compound & space group & system & theory & distance from Os to its nearest atom (in the bulk) [Å] & Löwdin charge of Os (in the bulk) [e] \\
\hline
gold (Au) & Fm$\bar{3}$m & substitutional Os on the Au site at the 1/2⟨110⟩ 60° dislocation, b = 1/2⟨110⟩, line direction ⟨110⟩, slip plane (111), defect spacing of 8.7 Å along the line & GGA-PBEsol & 2.84 & -0.28 \\